First-principles data

According to r²SCAN+SOC, a neutral missing In atom (V_In) in MgRh2In in P4/mmm (calculated in a cell of 32 atoms) has an electronic DOS in a window of about ±0.4 eV centered on the Fermi energy of 0.494 states/eV per atom.

At the vdW-DF2 level, a Cd substitutional on Mg (Cd_Mg) in Mg2In9Bi in P4/mmm (1/4 substitution) shows an electronic DOS in a window of about ±0.4 eV centered on the Fermi energy of 0.429 states/eV per atom.